r2SCAN+rVV10 predicts that a vacuum-separated ZrO2 (111) slab containing 2 cation planes and constructed from the non-centrosymmetric orthorhombic structure (space group Pca2_1) (polarization along c, 1 F⁻ adsorbed on the positive surface and 1 O replaced by F on the negative surface per 46 Å² cell) (remark: not checked against measurements) has a mean bond length of F bound to 1 cation (at the polarization's positive face) of 1.93 Å, a mean Bader charge of F bound to 1 cation (at the polarization's positive face) of -0.71 e, a mean bond length of oxygen with 2 cation neighbours on the positively polarised face of 1.98 angstrom, a mean Bader partial charge on oxygen atoms bridging 2 cations at the face toward which the polarization points of -1.24 e, a mean bond length of oxygen with 3 cation neighbours on the positively polarised face of 2.17 angstrom and a mean Bader partial charge on oxygen atoms bridging 3 cations at the face toward which the polarization points of -1.33 e.
r2SCAN + Boltzmann transport with a constant mean free path gives As1 Nb1 Ni1 (No. 62) (relaxed using the r2SCAN functional, b the shortest axis and c the longest) (remark: this method missed its lab check; the bands' parts of the mean Hall coefficient nearly cancel, so unequal scattering could change even its sign) a 295 K ordinary Hall coeff. (low field, B along a, − for electrons, + for holes) of 25.9 ×10⁻¹⁰ m³/C, a normal Hall coefficient at 295 K (low field along b, negative for n-type conduction) of 34.3 ×10⁻¹⁰ m³/C, an ordinary Hall coefficient R_0 in the low-field limit (T = 295 K, H ∥ c, negative for electrons) of -11.5 ×10⁻¹⁰ m³/C and a low-field ordinary Hall constant at 295 K, averaged over field directions (positive if hole-like) of 16.2 ×10⁻¹⁰ m³/C.
r2SCAN+rVV10 gives SiH4 adsorbed on bare anatase TiO2(001) (coverage 0.78 per nm², intact) (remark: the real surface's reconstruction is left out; at best metastable, as a reacted form is lower in r2SCAN+rVV10) a shortest bond from adsorbate H to surface Ti of 1.89 angstrom, a shortest bond from adsorbate Si to surface O of 1.64 angstrom and a largest-magnitude change in Si-H bond length on adsorption (signed) of 0.212 angstrom.
a collision-limit estimate on ωB97M(2)//PBE0-D3(BJ) predicts that the gas-phase reaction Pt(CO)3(py) → Pt(CO)2(py) + CO (py: pyridine) (remark: not checked against measurements) has an upper limit of log10 k∞ (k∞ in s⁻¹) at 200 °C of 10.7, an upper limit of log10 k∞ (k∞ in s⁻¹) at 300 °C of 11.9 and an upper limit of log10 k∞ (k∞ in s⁻¹) at 400 °C of 12.8.
r2SCAN with semicore states predicts that an O atom (bonded to 1 In, 2 Ga and 1 Zn at 1.88 to 2.35 Å) in amorphous multicomponent oxide with In, Ga and Zn cations in a mole ratio of 3:1:2 (quenched, defect-free, sample ID 4) (remark: such values missed their lab check; a learned potential made the glass) has a ¹⁷O quadrupolar coupling constant C_Q of 2.48 MHz.
r2SCAN+rVV10 predicts that the reaction GeH4(g) → GeH3* + H* (dissociative adsorption; GeH3 goes to the Ge atom and H to the Ga atom) at the two atoms of one dimer (bare Ge and bare Ga) on clean Ge(001)-2×1 (2.56 nm² cell) (remark: this method missed its lab check on barriers; a lower path may exist) has an activation energy from the adsorbed state of 0.82 eV, an E_TS relative to separated reactants of 0.44 eV, a reverse reaction barrier of 1.56 eV and an overall activation energy, largest rise from any state to a later one of 0.82 eV.
HSE06 (relaxed in HSE06) predicts that a-InGaZnO (In:Ga:Zn = 1:1:4) with one O atom replaced by F (where the host O had one 1.82 Å bond to Ga and two bonds to Zn of 1.89 and 1.92 Å) (remark: a learned potential made the glass; not checked against measurements; one site in one model) has an energy change on filling the oxygen vacancy from ½F2 (charge 0 before and +1 after, Fermi level at the conduction band edge, negative if favourable) of -4.31 eV and an energy change on filling the oxygen vacancy from ½F2 (charge +2 before and +1 after, Fermi level at the conduction band edge, negative if favourable) of -5.01 eV.
DFT (LDA) predicts that wurtzite AlN with Mg on 4.17% of the cation sites and Ti on 4.17% of the cation sites (stress-free, one quasi-random Al44Mg2Ti2N48 cell) has an ε_⊥(0) relative to c at fixed strain of 8.44 and a static relative permittivity ε_r along c at constant strain of 10.24.
HSE06-D3(BJ)//r2SCAN+rVV10 predicts that bis(ethylcyclopentadienyl)ruthenium adsorbed on a full inhibitor layer of dichlorodimethylsilane (bound by SiMe2Cl2 + H* → SiC2H6Cl* + HCl; 2.8 per nm²), less one molecule per cell, on a-SiO2 (4.1 OH/nm²) (supercell area of 1.45 nm²) (remark: not checked against measurements; one patch of a glass that a learned potential made; the slab has a lower form) has a non-dissociative adsorption energy (negative if bound) of -0.94 eV.
scalar-relativistic ωB97M-V gives the isolated neutral S–Ge diatomic system (lowest-energy state found, with respect to the isolated atoms) (remark: not checked against measurements) a V(r = 0.2 Å) of 9648.2 eV, a V(r = 0.25 Å) of 5993.9 eV, a V(r = 0.3 Å) of 3870.5 eV, a V(r = 0.35 Å) of 2614.8 eV, a V(r = 0.4 Å) of 1845.0 eV and a V(r = 0.45 Å) of 1351.9 eV.
DD-RSH-CAM gives a boron atom occupying a nitrogen lattice site (B_N) in gallium nitride a distance between B and its nearest neighbor Ga in the -2 charge state of 1.94 angstrom and an off-center distance of the B dopant, charge state -2 of 0.01 angstrom.
ωB97M-V//ωB97X-D3(BJ) predicts that the gas-phase dissociative ionization e⁻ + Al(EtCp)Me2 → AlMe2⁺ + EtCp + 2 e⁻ (remark: not checked against measurements) has a thermochemical threshold at 0 K of 9.48 eV.